| compound | system | theory | r(Ni-F) [angstrom] | r(Ni-O) [angstrom] | F–Ni–O valence angle [degrees] |
|---|---|---|---|---|---|
| gaseous NiF(OH)⁺ | quartet, cation of: fluoro(hydroxo)nickel | ωB97X-D3(BJ) | 1.657 | 1.711 | 172 |